Calculated properties

We ran HSE06 on the C_N defect in AlMgNY2 (P4/mmm) (site fraction 1/8) and found that its density of states within about 0.4 eV of the Fermi level is 0.178 states/eV per atom.

We ran HSEsol on the Bi_Ge defect (site 1 of 2) in GePt2 (P31m) (site fraction 1/18) and found that its density of states within about 0.4 eV of the Fermi level is 0.135 states/eV per atom.

We ran MS-B86bl on Sc13Si14W (C2) and found that its density of states within about 0.4 eV of the Fermi level is 0.490 states/eV per atom.

When the Se_Sb defect in BiLaSbY (R3m) (site fraction 1/7) is calculated with r2SCAN, the density of states within about 0.4 eV of the Fermi level is 0.141 states/eV per atom.

We ran WC on the P_N defect in AlN2Zr4 (Cmcm) (12.5% P substitution) and found that its density of states within about 0.4 eV of the Fermi level is 0.436 states/eV per atom.

When a neutral Cu-on-Ti antisite (next to 8 Ru) in Ti3Ru2Cu (P4/mmm) (24-atom cell) is calculated with HSE06, the density of states within about 0.4 eV of the Fermi level is 0.510 states/eV per atom.

We ran r2SCAN on NSiTi2 (R-3m) and found that its density of states within about 0.4 eV of the Fermi level is 0.696 states/eV per atom.

We ran HISS on Ni substituting for Ge in Cr3Ge (Pm-3n) (1 in 8) and found that its density of states within about 0.4 eV of the Fermi level is 0.539 states/eV per atom.

When the Pt_Rh defect (next to 6 Rh and 6 Ru) in NiRh2Ru7 (P3m1) (25% Pt substitution) is calculated with TM, the density of states within about 0.4 eV of the Fermi level is 1.047 states/eV per atom.

We ran HSEsol on SrAg3Ga2 (C2/m) and found that its density of states within about 0.4 eV of the Fermi level is 0.382 states/eV per atom.

We ran r2SCAN on a neutral C interstitial in Sr2NiCuAs2 (P-6m2) (24-atom cell) (remark: doubtful) and found that its density of states within about 0.4 eV of the Fermi level is 0.327 states/eV per atom.

We ran PBEsol on Au6Ga4Sr (P-6m2) and found that its density of states within about 0.4 eV of the Fermi level is 0.336 states/eV per atom.

When the neutral Zr_Sc defect in S8Sc6Zr (Fm-3m) (supercell of 30 atoms) is calculated with HSE06, the density of states within about 0.4 eV of the Fermi level is 0.400 states/eV per atom.

We ran rVV10 on the neutral V_S defect (site 1 of 4) in MoNbS8Zr2 (Imm2) (supercell of 24 atoms) and found that its density of states within about 0.4 eV of the Fermi level is 0.476 states/eV per atom.

We ran PBEsol on the neutral V_Si defect (next to 3 Au) in AuCuSi2Y2 (P-6m2) (supercell of 24 atoms) and found that its density of states within about 0.4 eV of the Fermi level is 0.504 states/eV per atom.

When N3Ti2W2 (I4/mmm) is calculated with r2SCAN+SOC, the density of states within about 0.4 eV of the Fermi level is 0.351 states/eV per atom.

We ran HSE06 on the neutral V_Zr defect (6-fold site) in AuN3Zr4 (P63/mmc) (supercell of 48 atoms) and found that its density of states within about 0.4 eV of the Fermi level is 0.327 states/eV per atom.

We ran GFN1-xTB (tight binding) on the P_S defect in S3Ti2 (R-3) (site fraction 1/18) and found that its density of states within about 0.4 eV of the Fermi level is 2.536 states/eV per atom.

We ran r2SCAN+rVV10 on Co4TaW (P63mc) and found that its density of states within about 0.4 eV of the Fermi level is 1.354 states/eV per atom.

We ran r2SCAN-L on the neutral V_In defect in AsC2InTa4 (P-6m2) (supercell of 32 atoms) and found that its density of states within about 0.4 eV of the Fermi level is 0.372 states/eV per atom.

When the neutral Sc_Y defect in AlInScY (P4mm) (supercell of 32 atoms) is calculated with r2SCAN+SOC, the density of states within about 0.4 eV of the Fermi level is 0.577 states/eV per atom.

When the neutral V_Nb defect in a sheet of MoNbSe4 (supercell of 36 atoms) is calculated with GFN1-xTB (tight binding), the density of states within about 0.4 eV of the Fermi level is 0.706 states/eV per atom.

We ran vdW-DF2 on Co substituting for Ni (site 1 of 3) in MnFe3Ni3 (R3m) (8.33% Co) and found that its density of states within about 0.4 eV of the Fermi level is 1.498 states/eV per atom, its spin polarisation near the Fermi level is -15.86 %, its net spin moment of the cell is 20.33 μB and its largest spin moment on one atom is 1.770 μB.

We ran rVV10 on a neutral Sn-on-Ti antisite in ZrTi2SnSe8 (C2/m) (36-atom cell) and found that its density of states within about 0.4 eV of the Fermi level is 0.349 states/eV per atom.